## NaBa4AuC2O10 [I-42m], at 12 GPa
r2SCAN results
wavenumber of the lowest-lying optical phonon at the Brillouin zone centre (negative if imaginary): 43.46 cm^-1
average high-frequency dielectric constant: 3.610
long-wavelength refractive index n∞ averaged over polarisation directions: 1.900
extraordinary minus ordinary refractive index: -0.026